Calculations on Ru substituting for Ni at the coincidence interface of Si-terminated NiSi2(111) with O-terminated α-quartz SiO2(0001) (substitution at the most compressed Ni site, coverage one solute per 0.88 nm², 7 and 4 surface cells matched, relative rotation 19.1°, SiO2 strained 2.4% and 2.4%) with DFT-r2SCAN (remark: not checked against measurements; an idealized interface, with no sites tried inside the SiO2; the partner has distorted) yield an E_seg relative to a substitutional site in bulk NiSi2 (negative if bound) of 0.97 eV.
Calculations on a Ga atom (neighbours O at 1.82, 1.84, 1.88 and 1.89 Å; nearest metal Zn at 3.11 Å; 2.24 Å from the defect) at interstitial H (charge +1; as a hydroxyl; nearest metals Ga at 2.2 Å, Zn at 2.4 Å, Zn at 2.4 Å, Zn at 2.5 Å and In at 2.7 Å) in melt-quenched amorphous InGaZnO4 (quench rate 3 K/ps) with r2SCAN ΔSCF (remark: not checked against measurements; a learned potential made the glass; without the cell's charged background, about 0.2 eV higher per unit of positive charge) yield a ΔEB(Ga 2p) with respect to the pristine-film Ga average of 0.26 eV.
With r2SCAN on HSE06 geometries, we obtain for a complex of substitutional Mn on the Ga site and substitutional Ca on the Ga site in GaN (charge 0, spin 3/2, about Cs symmetry, nucleus: Ga with 4 N at 1.93 to 1.95 Å, 3.23 Å from the atom with the most spin, mean of 2 alike) a Voronoi atomic spin population ρ of 0.015 electrons.
Calculations on an S atom (in C2H6OSSb; bonded to H and Sb) of the adsorbed product of the step O-Sb(OEt)2* + H2S → O-Sb(OEt)(SH)* + EtOH (earlier: Sb(OEt)3 binds at O-H and loses OEt as EtOH) on (101)-oriented α-cristobalite SiO2 with a single-silanol surface concentration of 4.9 × 10¹⁴ cm⁻² (areal coverage of 0.61 per square nanometer) with r2SCAN on r2SCAN+rVV10 geometries (remark: the product may have lower forms) yield a Bader charge on S in the ground state of -0.39 e.
Calculations on a C atom (in C5MoO5; bonded to O and Mo, and to 3 Ni of the surface; one of 3 alike) of reacted Mo(CO)6 (split into C5MoO5 (on Ni) and CO (on Ni)) on clean (111) surface of nickel (areal coverage of 1.20 per square nanometer) with r2SCAN on r2SCAN+rVV10 geometries (remark: other products may be lower) yield a Bader charge on C in the ground state of 0.50 e, a net Bader charge of the core-ionized carbon atom, core-hole charge included of -0.16 e and an adsorbate's uptake of Bader electrons in response to core ionisation (overstates the charge transfer) of 1.11.
Calculations on nitrogen substituting for oxygen together with added fluorine near the amorphous HfO2/amorphous In2O3 interface (in the amorphous In2O3, 5.5 Å away from interface 1) with DFT-r2SCAN (remark: one site in one model; one charge is only metastable; the glass itself may hold the carrier; includes a wider rearrangement of the stack; an unsure charge correction; its depth differs with its charge; the same calculation in HSE06 missed its lab check) yield a (+6/+4) charge transition level above the a-In2O3 VBM of 1.13 eV.
Calculations on a complex of substitutional Zr on the Al site and substitutional Zn on the Al site in AlN (-1 charge state, S = 1/2, symmetry close to Cs) with DD-PBE0 on HSE06 geometries yield a total spin-up minus spin-down population of the Al atoms of 0.14 electrons, a total spin-up minus spin-down population of the N atoms of 0.21 electrons, a total spin-up minus spin-down population of the Zn atoms of 0.02 electrons and a total spin-up minus spin-down population of the Zr atoms of 0.62 electrons.
Calculations on Al(CH3)3 adsorbed on the Cl-precovered (6.6 nm⁻²), Al/Co-terminated CoAl(110) surface (A = 0.91 nm²) with rev-vdW-DF2 (remark: this method missed its lab check on clean surfaces) yield a surface binding energy of the adsorbate, Eb (negative if bound) of -0.48 eV.
Calculations on defect complex of an oxygen vacancy and an added nitrogen atom near the a-ZrO2/a-SiO2 heterointerface (in the amorphous ZrO2, 1.2 Å away from interface 1) with HISS (remark: one site in one model; the defect moves or rebonds away from this site; a lower structure may be missing; includes a wider rearrangement of the stack; not checked against measurements) yield an E_bind of N (isolated-atom reference, positive = stable against loss of the atom), same charge +2 with and without the atom of 1.27 eV.
Calculations on Fe diffusion via vacancies in tetragonal TiAlN2 [#141] (ordered alloy, substitutional on the N site, paired with a N vacancy) with optB86b-vdW on r2SCAN geometries (remark: the same calculation in r2SCAN missed its lab check; a lower path may be missing; diffusion in real samples may be far faster) yield an activation energy of diffusion with equilibrium vacancies, referenced to N2 of 6.22 eV.
With LAK on r2SCAN geometries, we obtain for an O atom (bonded to 4 In at 2.15 to 2.23 Å) in amorphous In-Zn oxide (In:Zn = 5:1) (defect-free, quenched sample 3) (remark: such values missed their lab check; a learned potential made the glass) a ¹⁷O quadrupole coupling C_Q (eQV_zz/h) of -2.60 MHz.
Calculations on Ni(EtCp)2 adsorbed on Al-terminated NiAl(100) with optB88-vdW//rev-vdW-DF2 (remark: the same calculation in rev-vdW-DF2 missed its lab check) yield a surface binding energy of the adsorbate, Eb (negative if bound) of -2.40 eV and an E_form (ref. Ni(s), CH4(g), H2(g)) of 12.65 eV.
With r2SCAN+rVV10, we obtain for NaCl-type GaN with 8.33% Li and 16.7% Si substitution on the cation sublattice (zero stress, one Ga36Si8Li4N48 special quasirandom structure (SQS)) (remark: the same calculation in HSE06 missed its lab check) a calculated E_gap (counting any defect levels) of 1.66 eV.
Calculations on COOH adsorbed on the Mo(110) surface precovered with 10.7 × 10^14 CO/cm² (A = 1.12 nm²) with rev-vdW-DF2 yield a net Bader charge of the adsorbate of -0.81 e, a ΔΦ_ads of -0.21 eV and a harmonic ν_max of the adsorbate of 3517 1/cm.
With r2SCAN on r2SCAN+rVV10 geometries, we obtain for a C atom (in C4H12O4Ti; bonded to 3 H and O; C-O 1.42 Å) of reacted Ti(OMe)4 (turned into C4H13O5Ti (with OH from the slab, on Si)) on Si(100)(2×1) with 0.5 ML OH and 0.5 ML H paired on each dimer, with OH confined to one side of the row (areal coverage of 0.85 per square nanometer) (remark: the surface is metastable, as it has a lower form; other products may be lower) a Bader charge on C in the ground state of 0.49 e, a net Bader charge of the core-ionized carbon atom, core-hole charge included of -0.60 e and an adsorbate's uptake of Bader electrons in response to core ionisation (overstates the charge transfer) of 0.13.
With r2SCAN+rVV10, we obtain for the reaction N-Ta(NtBu)(NEt2)2* + N2H4 → N-Ta(NtBu)(NEt2)(NHNH2)* + HNEt2 (co-reactant's ligand exchange; following N-H* + Ta(NtBu)(NEt2)3 → N-Ta(NtBu)(NEt2)2* + HNEt2; the grafted Ta is bonded to one NH of the surface) on β-Si3N4(0001) with respective NH2 and NH surface densities of 6.0 and 6.0 nm⁻² (simulation cell of area 1.50 nm²) (remark: not checked against measurements; includes a rearrangement after desorption) a gaseous product desorption energy of -0.21 eV.
With G0W0@ωB97X-D3(BJ)//ωB97X-D3(BJ), we obtain for gaseous PCl2(SH) (name: dichloro(sulfanyl)phosphine) a binding energy of the occupied level numbered 1 from the HOMO, degenerate sets counted once of 10.0 eV, a binding energy of the occupied level numbered 2 from the HOMO, degenerate sets counted once of 10.6 eV, a binding energy of the occupied level numbered 3 from the HOMO, degenerate sets counted once of 11.8 eV, a binding energy of the occupied level numbered 4 from the HOMO, degenerate sets counted once of 12.4 eV, a binding energy of the occupied level numbered 5 from the HOMO, degenerate sets counted once of 13.2 eV and a binding energy of the occupied level numbered 6 from the HOMO, degenerate sets counted once of 14.3 eV.
With ωB97M-V/C-PCM//B3LYP-D4, we obtain for the aqueous peroxyacetic-acid/HF oxidation of the Ge-Si bond in GeH(SiH3)2-SiH3 (a SiGe cluster model) (extra explicit H2O: 3, etchant: 1 M and preassociated, oxidation: single-step) (remark: this method missed its lab check) a Gibbs free energy of the reactant complex relative to the separated reactants at 25 °C of 36.0 kJ mol⁻¹, a relative Gibbs energy of the TS referenced to separated reactants (Ge-O forms, Si-O forms, Ge-Si breaks, O-O breaks, 4 H transfers, 25 °C) of 128.5 kJ mol⁻¹ and a relative Gibbs energy of the post-reaction complex (25 °C, separated reactants as zero) of -386.8 kJ mol⁻¹.
Calculations on nitrogen vacancy near the interface of (1-100)-oriented GaN with Si3N4 (3-coordinated site (all Si) in amorphous Si3N4, 5.2 Å away from interface 2) with DFT-HSE06 (remark: one site in one model; its rebonding leaves an atom further out short of a bond) yield a net spin polarization N↑ − N↓ in charge state +3 of 0.00 μ_B and a d(Si–Si), shortest across the vacancy in the +3 charge state of 3.05 Å.
Calculations on the aqueous cleavage of the Ge-Ge bond of Ge(GeH3)3-GeH3 (a cluster model of germanium) by HF2⁻ with NH4⁺ (3 further explicit waters, etchant at 1 mol/L, its parts already together, direct path with no adduct) with r2SCAN-D4/SMD//B3LYP-D4 (remark: this method missed its lab check; ωB97M-V's barriers for Ge and SiGe are far above those from measured etch rates) yield a Gibbs free energy of activation ΔG‡ at 25 °C for the greatest climb from the reactants or any previously reached minimum of 168.4 kJ mol⁻¹ and a log10 of the pseudo-first-order Eyring rate constant per bond in s⁻¹ at 25 °C and 1 mol/L preassociated etchant of -16.7.
With DFT-r2SCAN, we obtain for a V_O–H complex near the SiO2/polar GaN interface (1.2 Å into amorphous SiO2 from interface 1 (Ga face, (0001), of GaN)) (remark: one site in one model; shallow levels aren't counted; the passivant doesn't stay bonded at the defect; includes a wider rearrangement of the stack) a q(EF = E_VBM), GaN of 3 e and an equilibrium charge state with EF at the conduction band edge of GaN of -1 e.
With ωB97M-V//ωB97X-D3(BJ), we obtain for the encounter complex for gas-phase conversion of VOCl3 and AlI3 into VOCl2I and AlClI2 by ligand exchange (singlet state) (remark: not checked against measurements) a relative enthalpy at 298 K (vs. separated reactants) of -52.6 kJ mol⁻¹.
Calculations on a C atom (in C2H5; bonded to 2 H and C, and to Pt of the surface; one of 2 alike) of reacted GaEt3 (split into C2H5Ga (on Pt) and 2 × C2H5 (on Pt)) on bare Pt(111) (coverage 0.94 per nm²) with RPBE ΔSCF on r2SCAN+rVV10 geometries (remark: its lab check passed, but had no case like this; other products may be lower) yield a C 1s core-level binding energy (CLBE, Fermi-level reference, aligned to one measured peak) of 283.33 eV.
With DFT-r2SCAN, we obtain for a Zn atom (bonded to 5 O; 3.06 Å from the defect) at interstitial H (charge -1; as H on metal; nearest metals Ga at 1.6 Å, Ga at 1.9 Å, Zn at 3.1 Å, In at 3.1 Å and Ga at 3.4 Å) in amorphous 2:1:2 indium-gallium-zinc oxide (remark: not checked against measurements; a learned potential made the glass; usually not the lowest form at this charge; includes a lasting rearrangement of the glass; without the cell's charged background, about 0.2 eV higher per unit of positive charge; with the core hole its sign may differ) a Zn 1s XPS binding energy shift (initial-state approximation) referenced to the mean of all Zn sites in the defect-free film of -0.18 eV and an initial-state Zn 1s core-level binding energy shift relative to the same atom in the defect-free structure of 0.01 eV.